- low quartz (silica), point defect Pd_Si, net spin 1 μB at charge -1 and 0 μB at charge -2, in a metastable form at charge -1: HSE06 (remark: a lower state was found) mass-weighted displacement ΔQ between the charge states (-1/-2) 3.89 amu^½ Å, largest displacement of an atom between the charge states (-1/-2) 0.37 Å
- β-silicon nitride [P6_3/m, hexagonal], point defect As_N, on the N site with 3 Si neighbours at a mean 1.74 Å, net spin 0 μB at charge -2 and 1 μB at charge -3: r2SCAN (remark: it has rearranged away from the named sites; one charge is never the lowest (negative U)) mass-weighted displacement ΔQ between the charge states (-2/-3) 5.15 amu^½ Å, largest displacement of an atom between the charge states (-2/-3) 0.43 Å
- wurtzite aluminum nitride [P6_3mc, hexagonal], point defect Ca_Al, net spin 1 μB at charge 0 and 0 μB at charge -1: r2SCAN mass-weighted displacement ΔQ between the charge states (0/-1) 1.33 amu^½ Å, largest displacement of an atom between the charge states (0/-1) 0.13 Å
- baddeleyite-type hafnium oxide, point defect Ru_Hf, net spin 0 μB at charge -2 and 1 μB at charge -3: HISS (remark: one charge is never the lowest (negative U)) mass-weighted displacement ΔQ between the charge states (-2/-3) 12.66 amu^½ Å, largest displacement of an atom between the charge states (-2/-3) 1.17 Å
- InGaZnO4 [P2/m], Tc on Ga's site, with its cations ordered, net spin 3 μB at charge +1 and 4 μB at charge 0: HISS mass-weighted displacement ΔQ between the charge states (+1/0) 3.07 amu^½ Å, largest displacement of an atom between the charge states (+1/0) 0.31 Å
- zinc-blende Si0.5Ge0.5, point defect Nb_Si, an ordered alloy, net spin 1 μB at charge 0 and 2 μB at charge -1: DD-r2SCAN mass-weighted displacement ΔQ between the charge states (0/-1) 0.80 amu^½ Å, largest displacement of an atom between the charge states (0/-1) 0.02 Å
- V_O near the a-Al2O3/a-InGaZnO4 interface, 3.9 Å into the amorphous InGaZnO4 from interface 2, at a site bonded to 3 Ga + 1 Zn: HSE06 (remark: one site in one model; one charge is only metastable; the glass itself may hold the carrier; not converged with the cell's size; an unsure charge correction; a lower structure may be missing; this method missed its lab check; includes rebonding) mass-weighted displacement ΔQ between the charge states (+2/0) 22.7 amu^½ Å
- wurtzite gallium nitride, point defect Si_N, net spin 1 μB at charge 0 and 0 μB at charge -1: HISS mass-weighted displacement ΔQ between the charge states (0/-1) 1.48 amu^½ Å, largest displacement of an atom between the charge states (0/-1) 0.09 Å
- 4H-SiC [P63mc], interstitial Rh, net spin 0 μB at charge +3 and 1 μB at charge +2: HSE06 mass-weighted displacement ΔQ between the charge states (+3/+2) 0.95 amu^½ Å, largest displacement of an atom between the charge states (+3/+2) 0.10 Å
- alpha-alumina [R-3c, rhombohedral], point defect Br_O, net spin 1 μB at charge +4 and 2 μB at charge +3, in a metastable form at charge +3: HISS (remark: it has rearranged away from the named sites; one charge is never the lowest (negative U); the spin is unsure; an unsure charge correction) mass-weighted displacement ΔQ between the charge states (+4/+3) 3.80 amu^½ Å, largest displacement of an atom between the charge states (+4/+3) 0.39 Å
- Si dangling bond back-bonded to three O atoms near the interface of SiO2 on Si0.75Ge0.25(001) strained to Si, 3.6 Å into the amorphous SiO2 from interface 2: HSE06 (remark: one site in one model; one charge is only metastable; this method missed its lab check) mass-weighted displacement ΔQ between the charge states (+1/0) 3.4 amu^½ Å
- interstitial O atom in the vicinity of the a-HfO2/a-InGaZnO4 interface, 1.8 Å into the amorphous HfO2 from interface 1, bonded to 3 Hf at charge +2, bonded to 1 Ga + 2 Hf + 1 In at charge -2: HSE06 (remark: one site in one model; the defect moves or rebonds away from this site; its depth differs with its charge; this method missed its lab check; includes rebonding) mass-weighted displacement ΔQ between the charge states (0/-2) 32.0 amu^½ Å
- c-silicon, point defect Ge_i, net spin 1 μB at charge +1 and 0 μB at charge 0, in a metastable form at charge +1: DD-r2SCAN (remark: one charge is never the lowest (negative U)) mass-weighted displacement ΔQ between the charge states (+1/0) 4.75 amu^½ Å, largest displacement of an atom between the charge states (+1/0) 0.62 Å
- interstitial H near the interface of HfO2/SiO2 on Si0.75Ge0.25(001) strained to Si, 6.6 Å into the Si0.75Ge0.25 from interface 4, the lower (001) face of Si0.75Ge0.25 against SiO2, bonded to 2 Si at charge +1, bonded to 1 Si at charge -1: HSE06 (remark: one site in one model; this method missed its lab check; includes rebonding) mass-weighted displacement ΔQ between the charge states (+1/-1) 6.1 amu^½ Å
- sinoite (disilicon dinitride oxide), point defect Sn_Si, net spin 0 μB at charge 0 and 1 μB at charge -1: r2SCAN (remark: one charge is never the lowest (negative U)) mass-weighted displacement ΔQ between the charge states (0/-1) 4.59 amu^½ Å, largest displacement of an atom between the charge states (0/-1) 0.59 Å
- interstitial H near the interface of amorphous HfO2 on amorphous In2O3, 5.4 Å into the amorphous HfO2 from interface 2, bonded to 1 O at charge +1, bonded to 2 Hf at charge -1: HSE06 (remark: one site in one model; a metastable level; this method missed its lab check; includes rebonding) mass-weighted displacement ΔQ between the charge states (0/-1) 18.3 amu^½ Å